{"compound": "an As dangling bond (backed by two Ga) with Se in place of the As near the interface of Al2O3 on As-terminated GaAs(001)", "system": "0.7 Å into the GaAs from interface 1, the upper As-terminated (001) face of GaAs against Al2O3", "method": "TASK", "remark": "one site in one model; shallow levels aren't counted", "stable charge state for E_F from E_V to E_C in GaAs [e]": 0.00}